{"compound": "Zr2Al3C4", "space_group": "P63/mmc, no. 194", "method": "RPBE", "density of states within about 0.4 eV of the Fermi level [states/eV per atom]": 0.112}
{"compound": "α-Co2Si", "method": "DFT (PBEsol)", "density of states within about 0.4 eV of the Fermi level [states/eV per atom]": 0.969, "spin polarisation near the Fermi level [%]": -4.51, "largest spin moment on one atom [μB]": 0.275}
{"compound": "Ti2CN", "space_group": "Cm", "method": "DFT (r2SCAN)", "density of states within about 0.4 eV of the Fermi level [states/eV per atom]": 0.299}
{"compound": "MnTe", "space_group": "Cmcm", "system": "-2.4% uniaxial strain along [010]", "method": "rev-vdW-DF2", "density of states within about 0.4 eV of the Fermi level [states/eV per atom]": 0.765, "largest spin moment on one atom [μB]": 3.475, "lab value": "unstrained MnTe (NiAs type, P63/mmc): ordered moment = 5 μB (for Mn)"}
{"compound": "Hf4Co7Ge6", "space_group": "Im-3m, no. 229", "system": "shear strain of +1.5% between the [110] and [001] directions", "method": "DFT (PBEsol)", "density of states within about 0.4 eV of the Fermi level [states/eV per atom]": 0.443, "energy relative to the unstrained cell [meV/atom]": 1.257, "shear stress [GPa]": 1.977}
{"compound": "NbMnB2", "space_group": "Amm2, no. 38", "system": "FM state", "method": "PW91", "density of states within about 0.4 eV of the Fermi level [states/eV per atom]": 0.512, "spin polarisation near the Fermi level [%]": 29.47, "largest spin moment on one atom [μB]": 1.999}
{"compound": "Co2Ir2NiCu3", "space_group": "P1, no. 1", "method": "DFT (PBE)", "density of states within about 0.4 eV of the Fermi level [states/eV per atom]": 1.105, "spin polarisation near the Fermi level [%]": -37.28, "largest spin moment on one atom [μB]": 1.832}
{"compound": "ordered TaWGe1.5Si2.5", "space_group": "Pm, no. 6", "system": "uniaxial [001] strain of +3.6%", "method": "BLYP", "density of states within about 0.4 eV of the Fermi level [states/eV per atom]": 0.279}